DFT results

crystal  case  method  remark  formation energy referenced to gas-phase CH$_{4}$, H$_{2}$O and H$_{2}$ [eV]  shift in adsorption energy vs. the clean surface (positive if weaker) [eV]
CH$_{3}$O* on CH$_{2}$CHCH$_{2}$-precovered Ir(211), 1.8 CH$_{2}$CHCH$_{2}$ nm⁻²  slab cell with a surface area of 1.09 nm²  r2SCAN+rVV10//rev-vdW-DF2  the same calculation in rev-vdW-DF2 missed its lab check on clean surfaces  0.40  0.19